Q: What does DFT (r2SCAN) give for Cu4Ga3AlSe8 (space group P1) (remark: signs depend on the cell's orientation)?
A: The piezoelectric charge constant (d21) is -0.1 pC/N, the piezoelectric charge constant (d22) is 0.1 pC/N, the piezoelectric charge constant (d23) is 0.1 pC/N, the piezoelectric charge constant (d24) is 0.2 pC/N, the piezoelectric charge constant (d25) is 0.4 pC/N and the piezoelectric charge constant (d26) is 0.2 pC/N.

Task: estimate the DFT (r2SCAN) result for ZrNbO4F (space group P222_1, no. 17) (remark: signs depend on the cell's orientation).
Answer: piezoelectric charge constant (d14) -0.9 pC/N, piezoelectric charge constant (d25) 0.7 pC/N and piezoelectric charge constant (d36) -2.0 pC/N

Q: What does r2SCAN+U and HSE06 give for Mg2VWO6 (space group P1, no. 1) (remark: signs depend on the cell's orientation)?
A: The piezoelectric charge constant (d21) is 1.5 pC/N, the piezoelectric charge constant (d22) is -1.9 pC/N, the piezoelectric charge constant (d23) is -0.4 pC/N, the piezoelectric charge constant (d24) is -3.1 pC/N, the piezoelectric charge constant (d25) is -1.4 pC/N and the piezoelectric charge constant (d26) is 0.6 pC/N.

Task: estimate the DFT (r2SCAN) result for TiNiGe half-Heusler (remark: signs depend on the cell's orientation).
Answer: piezoelectric charge constant (d14) -1.1 pC/N

Q: What does r2SCAN+U and HSE06 give for ZnNi2AsO6 (space group P1) (remark: signs depend on the cell's orientation)?
A: The piezoelectric charge constant (d21) is 4.7 pC/N, the piezoelectric charge constant (d22) is -5.7 pC/N, the piezoelectric charge constant (d23) is -0.1 pC/N, the piezoelectric charge constant (d24) is -6.2 pC/N, the piezoelectric charge constant (d25) is -11.6 pC/N and the piezoelectric charge constant (d26) is 9.0 pC/N.

Task: estimate the DFT (r2SCAN) result for ZnIn2GeN4 (space group I-42m) (remark: signs depend on the cell's orientation).
Answer: piezoelectric charge constant (d14) -6.2 pC/N and piezoelectric charge constant (d36) -3.6 pC/N

Q: What does DFT (r2SCAN) give for Al2SiS (space group I-42d, no. 122) (remark: signs depend on the cell's orientation)?
A: The piezoelectric charge constant (d14) is 3.8 pC/N and the piezoelectric charge constant (d36) is 2.2 pC/N.

Task: estimate the DFT (r2SCAN) result for MgZnS2 (space group P3m1, no. 156) (remark: signs depend on the cell's orientation).
Answer: piezoelectric charge constant (d15) 8.7 pC/N, piezoelectric charge constant (d22) 2.9 pC/N, piezoelectric charge constant (d31) 2.6 pC/N and piezoelectric charge constant (d33) -4.9 pC/N

Q: What does DFT (r2SCAN) give for ZrFeIrAl (space group F-43m) (remark: signs depend on the cell's orientation)?
A: The piezoelectric charge constant (d14) is -3.9 pC/N.

Task: estimate the DFT (r2SCAN) result for AgAuAl2O4 (space group P-6m2) (remark: signs depend on the cell's orientation).
Answer: piezoelectric charge constant (d22) -0.2 pC/N

Q: What does DFT (r2SCAN) give for stillwellite-type BaBPO5 (remark: signs depend on the cell's orientation)?
A: The piezoelectric charge constant (d11) is 1.4 pC/N and the piezoelectric charge constant (d14) is 4.8 pC/N.

Q: What does DFT (r2SCAN) give for InS (space group R3m, no. 160) (remark: signs depend on the cell's orientation)?
A: The piezoelectric charge constant (d15) is 72.1 pC/N, the piezoelectric charge constant (d22) is 11.0 pC/N, the piezoelectric charge constant (d31) is -8.0 pC/N and the piezoelectric charge constant (d33) is 200 pC/N.

Q: What does DFT (r2SCAN) give for Sr5Ca3Si4 (space group Pm, no. 6) (remark: signs depend on the cell's orientation)?
A: The piezoelectric charge constant (d11) is -2.0 pC/N, the piezoelectric charge constant (d12) is 1.4 pC/N, the piezoelectric charge constant (d13) is 1.9 pC/N, the piezoelectric charge constant (d15) is 1.2 pC/N, the piezoelectric charge constant (d24) is -5.3 pC/N and the piezoelectric charge constant (d26) is 2.4 pC/N.

Q: What does r2SCAN+U and HSE06 give for ZnNiMnO4 (space group P4_122, no. 91) (remark: signs depend on the cell's orientation)?
A: The piezoelectric charge constant (d14) is -0.1 pC/N.

Task: estimate the r2SCAN+rVV10 and r2SCAN result for Zr2Se3S (space group Pmn2_1, no. 31) (remark: signs depend on the cell's orientation).
Answer: piezoelectric charge constant (d15) 10.8 pC/N, piezoelectric charge constant (d24) 10.2 pC/N, piezoelectric charge constant (d31) 0.0 pC/N, piezoelectric charge constant (d32) 0.0 pC/N and piezoelectric charge constant (d33) -1.8 pC/N

Q: What does r2SCAN+rVV10 and r2SCAN give for Bi4Te3Se3 (space group Cm, no. 8) (remark: signs depend on the cell's orientation)?
A: The piezoelectric charge constant (d11) is 6.7 pC/N, the piezoelectric charge constant (d12) is -0.1 pC/N, the piezoelectric charge constant (d13) is -1.0 pC/N, the piezoelectric charge constant (d15) is 0.6 pC/N, the piezoelectric charge constant (d24) is -5.8 pC/N and the piezoelectric charge constant (d26) is 10.5 pC/N.

Task: estimate the DFT (r2SCAN) result for ZrTi2Pt4Sb4 (space group I-42m) (remark: signs depend on the cell's orientation).
Answer: piezoelectric charge constant (d14) -3.7 pC/N and piezoelectric charge constant (d36) -2.5 pC/N

Q: What does DFT (r2SCAN) give for CdZn2O3 (space group Cc, no. 9) (remark: signs depend on the cell's orientation)?
A: The piezoelectric charge constant (d11) is -8.3 pC/N, the piezoelectric charge constant (d12) is 8.9 pC/N, the piezoelectric charge constant (d13) is -0.5 pC/N, the piezoelectric charge constant (d15) is -8.2 pC/N, the piezoelectric charge constant (d24) is -7.7 pC/N and the piezoelectric charge constant (d26) is 16.3 pC/N.

Task: estimate the r2SCAN+rVV10 and r2SCAN result for CdAlSbTe (space group R3m, no. 160) (remark: signs depend on the cell's orientation).
Answer: piezoelectric charge constant (d15) 1.0 pC/N, piezoelectric charge constant (d22) -0.2 pC/N, piezoelectric charge constant (d31) -0.3 pC/N and piezoelectric charge constant (d33) 1.3 pC/N

Task: estimate the DFT (r2SCAN) result for half-Heusler ZrRhSb (remark: signs depend on the cell's orientation).
Answer: piezoelectric charge constant (d14) -4.4 pC/N

Task: estimate the DFT (r2SCAN) result for InSb(P2O7)2 (space group Pna2_1, no. 33) (remark: signs depend on the cell's orientation).
Answer: piezoelectric charge constant (d15) -0.2 pC/N, piezoelectric charge constant (d24) 0.3 pC/N, piezoelectric charge constant (d31) -0.1 pC/N, piezoelectric charge constant (d32) 0.3 pC/N and piezoelectric charge constant (d33) 0.5 pC/N

Task: estimate the DFT (r2SCAN) result for stannite Cu2ZnSiS4 (space group I-42m, no. 121) (remark: signs depend on the cell's orientation).
Answer: piezoelectric charge constant (d14) -2.3 pC/N and piezoelectric charge constant (d36) -1.5 pC/N

Q: What does DFT (r2SCAN) give for cobaltite (CoAsS) (remark: signs depend on the cell's orientation)?
A: The piezoelectric charge constant (d15) is -1.1 pC/N, the piezoelectric charge constant (d24) is -0.3 pC/N, the piezoelectric charge constant (d31) is -0.4 pC/N, the piezoelectric charge constant (d32) is 0.2 pC/N and the piezoelectric charge constant (d33) is 0.4 pC/N.

Task: estimate the DFT (r2SCAN) result for Li2TeO4 (space group P4_122, no. 91) (remark: signs depend on the cell's orientation).
Answer: piezoelectric charge constant (d14) 1.5 pC/N

Task: estimate the DFT (r2SCAN) result for SrSi7P10 (space group P1, no. 1) (remark: signs depend on the cell's orientation).
Answer: piezoelectric charge constant (d21) 0.2 pC/N, piezoelectric charge constant (d22) 2.6 pC/N, piezoelectric charge constant (d23) -0.9 pC/N, piezoelectric charge constant (d24) 2.2 pC/N, piezoelectric charge constant (d25) 0.8 pC/N and piezoelectric charge constant (d26) 4.9 pC/N

Task: estimate the DFT (r2SCAN) result for LaMoO4Br (space group Pc, no. 7) (remark: signs depend on the cell's orientation).
Answer: piezoelectric charge constant (d31) -6.2 pC/N, piezoelectric charge constant (d32) -10.5 pC/N, piezoelectric charge constant (d33) 19.3 pC/N and piezoelectric charge constant (d35) -0.2 pC/N

Q: What does DFT (r2SCAN) give for ScTaSi2O8 (space group I-4m2, no. 119) (remark: signs depend on the cell's orientation)?
A: The piezoelectric charge constant (d15) is 4.2 pC/N and the piezoelectric charge constant (d31) is 0.9 pC/N.

Q: What does DFT (r2SCAN) give for wurtzite-stannite Li2CdGeS4 (remark: signs depend on the cell's orientation)?
A: The piezoelectric charge constant (d15) is -10.0 pC/N, the piezoelectric charge constant (d24) is -9.0 pC/N, the piezoelectric charge constant (d31) is -1.9 pC/N, the piezoelectric charge constant (d32) is -5.4 pC/N and the piezoelectric charge constant (d33) is 6.5 pC/N.

Task: estimate the DFT (r2SCAN) result for Y2AgBiO6 (space group R3, no. 146) (remark: signs depend on the cell's orientation).
Answer: piezoelectric charge constant (d11) -0.8 pC/N, piezoelectric charge constant (d14) 2.9 pC/N, piezoelectric charge constant (d15) 2.0 pC/N, piezoelectric charge constant (d22) -0.1 pC/N, piezoelectric charge constant (d31) 0.0 pC/N and piezoelectric charge constant (d33) -13.3 pC/N

Task: estimate the r2SCAN+U and HSE06 result for FeW3(PO4)6 (space group P1) (remark: signs depend on the cell's orientation).
Answer: piezoelectric charge constant (d21) 1.3 pC/N, piezoelectric charge constant (d22) 0.4 pC/N, piezoelectric charge constant (d23) -2.8 pC/N, piezoelectric charge constant (d24) -2.0 pC/N, piezoelectric charge constant (d25) -1.9 pC/N and piezoelectric charge constant (d26) 1.6 pC/N

Task: estimate the DFT (r2SCAN) result for Zr3Pd4Bi2Sb2 (space group I-42m, no. 121) (remark: signs depend on the cell's orientation).
Answer: piezoelectric charge constant (d14) 0.8 pC/N and piezoelectric charge constant (d36) 0.2 pC/N

Q: What does r2SCAN+rVV10 and r2SCAN give for SnGe3Se4 (space group Pm, no. 6) (remark: signs depend on the cell's orientation)?
A: The piezoelectric charge constant (d31) is 1.8 pC/N, the piezoelectric charge constant (d32) is 0.1 pC/N, the piezoelectric charge constant (d33) is 7.2 pC/N and the piezoelectric charge constant (d35) is -0.3 pC/N.